First-principles data

compound & symmetry & theory & calculated minimum direct energy gap [eV] \\
\hline
HfGeO4 & Cmmm & DFT (LDA) & 1.633 \\